Calculations on BiCaNa (space group Pnma) with r²SCAN yield a net moment of 0.00 μB/atom. With r2SCAN, of the electrons alone, we obtain for RbAgAu2Te2 (space group C2/m) a birefringence of 0.329 and a refractive index of 2.549. With r²SCAN, we obtain for Rb3F5 (space group P4/mmm) a density of 3.42 g/cm³, an energy above competing phases of 45 meV/atom and a cohesive energy of 3.03 eV/atom. Calculations on Na5Sb2H (space group Amm2) with PBEsol yield an energy of formation of -0.29 eV/atom. Calculations on MgWB4 (space group Cmmm) with r2SCAN, for the best-conducting or the mean polarisation yield an energy of the lowest plasmon for the best-conducting or the mean polarisation of 22.12 eV. With r²SCAN, we obtain for TiBeSr2O5 (space group Imma) an energy of formation of -3.21 eV/atom. With HSE06, we obtain for GaAgRb2F6 (space group Fm-3m) a net moment of 0.00 μB/atom. Calculations on K4GeSi2Te6 (space group C2) with r²SCAN yield a density of 3.83 g/cm³, an energy above competing phases of 22 meV/atom and a cohesive energy of 3.05 eV/atom.